{"formula": "baddeleyite-type HfO2", "case": "complex of an Y-on-Hf substitution and a C-on-O substitution, charge +3, on the O site with 3 Hf at 2.04 to 2.14 Å", "xc": "r2SCAN", "remark": "such values missed their lab check", "O 1s binding energy shift relative to defect-free bulk in the initial-state approximation (single atom 4.3 Å from the defect centre) [eV]": 0.69, "O 1s binding energy shift relative to defect-free bulk in the initial-state approximation (single atom 4.5 Å from the defect centre) [eV]": 0.87, "O 1s binding energy shift relative to defect-free bulk in the initial-state approximation (single atom 4.8 Å from the defect centre) [eV]": 0.76}
{"formula": "monoclinic ZrO2", "sg": "P21/c", "case": "complex of a Si-on-Zr substitution and a Sc-on-Zr substitution, charge -1", "xc": "r2SCAN", "remark": "such values missed their lab check", "O 1s binding energy shift relative to defect-free bulk in the initial-state approximation (single atom 1.2 Å from the defect centre) [eV]": 0.12, "O 1s binding energy shift relative to defect-free bulk in the initial-state approximation (single atom 1.4 Å from the defect centre) [eV]": 0.09, "O 1s binding energy shift relative to defect-free bulk in the initial-state approximation (single atom 2.4 Å from the defect centre) [eV]": -0.25, "initial-state O 1s core-level binding-energy shift relative to the perfect crystal (single atom 2.5 Å from the defect center, lower value of the 2 inequivalent sites at that distance) [eV]": -0.41, "O 1s BE shift vs. defect-free bulk in the initial-state approximation (single atom 2.5 Å from the defect centre, higher-valued of 2 environments at this distance) [eV]": 0.32, "initial-state O 1s core-level binding-energy shift relative to the perfect crystal (single atom 2.9 Å from the defect center, lower value of the 2 inequivalent sites at that distance) [eV]": -0.16}